Simulation summary

DFT (r2SCAN) gives a Zr-on-Y substitution (next to 3 P and 3 Te) in Y8P3Te4Se (No. 166) (1 in 16) a lattice constant a of 8.250 angstrom, a unit-cell edge length c of 21.07 angstrom, an average distance from the dopant site to its 6 nearest neighbors of 2.915 angstrom and a change in average atomic volume of -1.026 %.
DFT (r2SCAN) gives In substituting for Zn in Zn3Al2Se6 (R3) (16.7% In) a lattice constant a of 6.981 angstrom, a unit-cell edge length c of 19.62 angstrom, an average distance from the dopant site to its 4 nearest neighbors of 2.752 angstrom and a change in average atomic volume of 4.408 %.
DFT (r2SCAN) gives a Ge-on-Bi substitution in BiGaO3 (No. 26) (1 in 6) a lattice constant a of 3.418 angstrom, a lattice parameter b of 5.936 angstrom, a unit-cell edge length c of 6.782 angstrom and a change in average atomic volume of 6.980 %.
DFT-PBEsol predicts that NaCl-type DyS (remark: not the ground state) has a lattice constant a of 5.505 angstrom, a mass per unit volume of 7.747 g/cc, a ⟨dNN⟩ of 2.752 angstrom and a minimum interatomic distance of 2.752 angstrom. As measured, DyS (Fm-3m) has a = 5.489 Å (NaCl type, 298 K).